{"compound": "the reaction Si2* → 2 Si* on Ru(10-15)", "method": "optB88-vdW//rev-vdW-DF2", "remark": "the same calculation in rev-vdW-DF2 missed its lab check; an adsorbate's atoms are at most weakly bonded to each other", "forward activation barrier from the adsorbed reactant [eV]": 0.63}
{"compound": "the reaction Mo((CH3)3CN)2(N(CH3)2)2* → Mo((CH3)3CN)(N(CH3)2)2* + (CH3)3CN* on Mo(110) precovered with 1.1 (CH3)3CN per nm²", "system": "1.75 nm² cell", "method": "optB88-vdW//rev-vdW-DF2", "remark": "the same calculation in rev-vdW-DF2 missed its lab check on clean surfaces' barriers; an adsorbed state may be short-lived; only an estimate, as no saddle converged", "forward activation barrier from the adsorbed reactant [eV]": 0.58}